DFT results

reaction Ti(N(CH3)2)2Cl2* → Ti(CH3NCH2)(N(CH3)2)Cl2* + H* on Al-terminated Al3Ti(110) precovered with 5.0 C2H5 per nm², slab cell with a surface area of 1.4 nm² by optB88-vdW//rev-vdW-DF2 (remark: the same calculation in rev-vdW-DF2 missed its lab check on clean surfaces' barriers; the barrier may be too high, as the path starts above the reactants' lowest state; the program warned about an electronic state; the layer rearranges into a higher form than its reference, and a lower one may exist) -> barrier height from the adsorbed reactant to the transition state 2.19 eV, transition-state energy relative to the gas-phase reactant 1.45 eV